{"formula": "NaCl-type ErS", "xc": "DFT (r2SCAN)", "remark": "4f moments left out", "net magnetization [μB per atom]": 0.00}
{"formula": "Co₂AsP₃", "sg": "P2₁, No. 4", "xc": "DFT (r2SCAN)", "net magnetization [μB per atom]": 0.00}